PBEsol0 gives a substitutional Sn impurity at the Sb site in NaGeSb (P63mc) (1-in-8 replacement) (remark: doubtful) a calculated ε(lowest unoccupied) − ε(highest occupied) of 0.000 eV, a total magnetization of the cell of 0.500 Bohr magnetons and a maximum local spin moment of 0.071 Bohr magnetons.

BEEF-vdW predicts that Sr2Pd6Ga (C2/m) has a density of states N(E) averaged over approximately E_F ± 0.4 eV of 0.354 states/eV per atom.